monoclinic HfO2 in P21/c, C on O's site next to W on Hf's site, charge -1, spin 1/2, on the O site with 4 Hf at a mean 2.20 Å, about C1 symmetry, nucleus: W with 1 C at 1.85 Å and 6 O at 2.00 to 2.71 Å, part of the defect and with the most spin by hybrid DFT (HSE06) -> N↑ − N↓ in the atom's Voronoi cell 0.827 electrons, Ns↑ − Ns↓ in the atom's PAW sphere 0.044 electrons, Np↑ − Np↓ in the atom's PAW sphere 0.002 electrons, d-orbital spin population in the atom's PAW sphere 0.795 electrons